DFT results

According to r²SCAN, trigonal LaInTeO6 [P-31c] has a rms displacement at 298 K (O, c) of 0.095 Å and a rms displacement at 298 K (O, perpendicular to c) of 0.090 Å.